Sr2CdN2 (I4/mmm), temperature: 300, bands: hse06, carriers: holes, doping: 19 by AMSET (r2SCAN's bands fitted to HSE06's, with spin-orbit coupling) => Fröhlich scattering fraction for holes in the impurity-free crystal at 300 K 94 %, intrinsic hole–polar-phonon scattering rate at 300 K 87.9 per ps, AMSET electrical conductivity at 300 K for a hole concentration of 10¹⁹ cm⁻³ 30 S/cm, Seebeck coefficient calculated with AMSET at 300 K and a hole concentration of 10¹⁹ cm⁻³ 364 μV K⁻¹